Simulation summary

Task: estimate the transition-state theory on optB88-vdW//r2SCAN+rVV10 result for the reaction O-H* + MoOCl4 → O-MoOCl3* + HCl at a full inhibitor layer of ethanol (bound by EtOH + OH* → C2H5O* + H2O; 3.4 per nm²) on a-SiO2 (4.1 OH/nm²) (1.45 nm² cell, gas at 10 Pa) (remark: not checked against measurements; one patch of a glass that a learned potential made; the slab has a lower form; with estimated vibrations).
Answer: log10 of the net rate per site in s⁻¹, ignoring competing reactions (250 °C) -10.9, log10 of the net rate per site in s⁻¹, ignoring competing reactions (400 °C) -8.7 and log10 of the net rate per site in s⁻¹, ignoring competing reactions (550 °C) -7.3

Q: What does DD-PBE0 give for interstitial O in amorphous InGaZnO4 of low density (5.53 g/cm³) (at a site where it rests at charge 0 as a peroxide ion, with O bonded to Ga at 1.86 Å, and O bonded to Zn at 2.12 Å, Zn at 2.14 Å, In at 2.22 Å, Fermi level at the conduction band minimum, against ½O2) (remark: a learned potential made the glass; not checked against measurements, and a related check on crystals missed; one site in one model)?
A: The formation energy (charge 0) is 0.70 eV and the formation energy (charge -2) is -1.55 eV.

Q: What does r2SCAN+rVV10 give for Si(110):H (one H per top Si atom) after 2.4 nm⁻² of the H is displaced by Br (1.25 nm² cell)?
A: The number of broken back bonds in the cell is 0.0.

Q: What does rev-vdW-DF2//r2SCAN+rVV10 give for HCl adsorbate on monoclinic HfO2(001) bearing 7.6 bridging F per nm² from fluorination (coverage 0.95 per nm², reacted: split into Cl (on Hf) and H (on O), 1 Cl-H bond opened) (remark: not checked against measurements; one of several forms of this termination; the surface is metastable, as it has a lower form)?
A: The reactive adsorption energy from the gas (negative if exothermic) is -1.18 eV.

Task: estimate the optB88-vdW//rev-vdW-DF2 result for the CH2C* + O* → CHC* + OH* step on the (10-15) surface of Ru (remark: the same calculation in rev-vdW-DF2 missed its lab check).
Answer: activation barrier from the separately adsorbed reactants 1.52 eV

Task: estimate the rev-vdW-DF2 result for MoCl2* → MoCl* + Cl* on Mo(110) already carrying 7.1 × 10¹⁴ N adatoms/cm² (1.12 nm² cell) (remark: the saddle has no imaginary mode on a rigid slab; the layer rearranges into a higher form than its reference, and a lower one may exist).
Answer: Mo-Cl distance in the transition state (breaking bond) 2.78 Å, net Bader charge on the adsorbate in the transition state 0.15 e and zero-point correction to the forward barrier -0.01 eV

Q: What does r²SCAN give for wurtzite Ga0.75Sc0.25N doped with 16.7% Lu on the cation sites (stress-free, one quasi-random Ga28Sc12Lu8N48 cell, single domain) (remark: not checked against measurements)?
A: The elastic constant C11 is 258 GPa, the elastic constant C12 is 136 GPa, the elastic constant C13 is 122 GPa, the elastic constant C33 is 189 GPa and the elastic constant C44 is 76 GPa.

Task: estimate the CCSD(T)//ωB97X-D3(BJ) result for the gas-phase dissociation AsO(OH) → As(OH) + O (remark: not checked against measurements).
Answer: bond dissociation energy at 0 K 5.65 eV

Q: What does LDA + Landauer transport give for (110)-twinned MnP-type NiSi with Ni replaced by Mn at the twin boundary (1.47 solute atoms per nm²) (remark: the same calculation in r2SCAN missed its lab check on pure metals' clean boundaries; the functionals differ widely on the added resistance; what a magnetic solute adds depends strongly on the functional; the functionals differ on the solute's moment; may not be converged; its magnetic state is unsure)?
A: The specific resistance of one spin channel alone (spin up) is 3.02 fΩ m² and the specific resistance of one spin channel alone (spin down) is 3.02 fΩ m².